Computed values

With optB88-vdW, we obtain for Mg5Zn7Ge6O24 (#1) (remark: doubtful: it includes the strain energy of another functional's geometry) an E_form of -2.10 eV/atom. With optPBE-vdW, we obtain for NiCu3Al3 (R3m) (remark: doubtful: it includes the strain energy of another functional's geometry) an E_form of -0.17 eV/atom. With PBEsol, we obtain for Pd8AuSn6 (#148) an E_form of -0.45 eV/atom. Calculations on Rb2SrCr2O8 (#166) with revTPSS (remark: doubtful: it includes the strain energy of another functional's geometry) yield an E_form of -2.06 eV/atom. With r2SCAN+D3(BJ), we obtain for NiN2S2 (#12) an E_form of -0.24 eV/atom. With PBEsol, we obtain for CuNi2In (#63) an E_form of -0.10 eV/atom. Calculations on YCoSi (#129) with r2SCAN+rVV10 yield an E_form of -0.73 eV/atom. Calculations on CsBiN (#12) with r2SCAN+SOC yield an E_form of -0.34 eV/atom. With r2SCAN+rVV10, we obtain for AuCu2NiSn2 (#12) an E_form of -0.08 eV/atom. With HSE06, we obtain for Sr3PtIn3Sn2 (P-62m) (remark: doubtful: it includes the strain energy of another functional's geometry) an E_form of -0.67 eV/atom. Calculations on Sc4TiO4Se4 (C2/m) with SevenNet-0 (machine-learned potential) yield an E_form of -2.51 eV/atom. Calculations on Ba2CaNi3Sn3Ge6 (#42) with rMS-RPBEl (remark: doubtful: it includes the strain energy of another functional's geometry) yield an E_form of -0.43 eV/atom. With PBEsol, we obtain for CsAlTe2 (C2/c) an E_form of -0.80 eV/atom. With HSE06, we obtain for MgZnS2 (Cm) (remark: doubtful: it includes the strain energy of another functional's geometry) an E_form of -1.23 eV/atom. Calculations on Y2SnN (R-3m) with HSE06 (remark: doubtful: it includes the strain energy of another functional's geometry) yield an E_form of -1.28 eV/atom. With HSE06, we obtain for CaScMg4Cu4 (#2) an E_form of -0.06 eV/atom. With r2SCAN+SOC, we obtain for Ba5Ca (#38) (remark: doubtful: it includes the strain energy of another functional's geometry) an E_form of 0.04 eV/atom. Calculations on CuCoS2 (#166) with MACE-MPA-0 (machine-learned potential) yield an E_form of -0.29 eV/atom. With SOGGA, we obtain for ScTi3Co4Ni4 (#8) (remark: doubtful: it includes the strain energy of another functional's geometry) an E_form of -0.34 eV/atom. Calculations on In2Ag4BiSb (#38) with PBEsol yield an E_form of 0.03 eV/atom. With HSE06, we obtain for Fe2Co3Pt3Ni4 (P-1) (remark: doubtful: it includes the strain energy of another functional's geometry) an E_form of -0.28 eV/atom. Calculations on Pt4BiSb3As4 (#146) with HSE06 (remark: doubtful: it includes the strain energy of another functional's geometry) yield an E_form of -0.59 eV/atom. With r2SCAN, we obtain for Mg4ZnCd3Te8 (C2) an E_form of -0.80 eV/atom. With PBEsol, we obtain for NbMoCr2C2 (#99) an E_form of -0.22 eV/atom.